First-principles data

| crystal | space group | functional | elastic shear modulus [GPa] | Young's modulus [GPa] |
|---|---|---|---|---|
| Th3AsN3 | R-3 | r2SCAN+rVV10 | 50 | 131 |
| Mn$_{4}$RbSe$_{8}$ | R$\bar{3}$m | r2SCAN+U | 9 | 22 |
| Mg$_{2}$O$_{8}$SrV$_{2}$ | I4$_{1}$cd | r²SCAN | 51 | 130 |
| GePt$_{3}$Sr | P4/nmm | r²SCAN | 55 | 146 |
| Nb$_{4}$O$_{13}$Tl$_{4}$ | Pmma | r²SCAN | 78 | 197 |
| beta-VTeO4 | P21/c | r2SCAN+U | 30 | 71 |
| Hf$_{3}$NPt | Cmcm | r²SCAN | 100 | 257 |
| SbSn$_{5}$Te$_{4}$ | I4/mmm | r2SCAN+rVV10 | 26 | 66 |
| SrRhSb | P21/c | r2SCAN+rVV10 | 22 | 59 |
| Hf2BN | Cmcm | r2SCAN+rVV10 | 150 | 372 |
| Al$_{2}$B$_{2}$Mn$_{3}$ | Cmmm | r²SCAN | 98 | 230 |
| AuCu3-type Pd$_{3}$Y | - | PBEsol | 57 | 151 |
| Pt9Ag17As | R3m | r²SCAN | 40 | 109 |
| ThW2Si2C | P4/mmm | r2SCAN+rVV10 | 116 | 295 |
| MoNb$_{2}$O$_{6}$ | P4$_{2}$/mnm | r2SCAN+rVV10 | 97 | 255 |
| In$_{2}$ScSe$_{4}$ | R$\bar{3}$m | r²SCAN | 9 | 25 |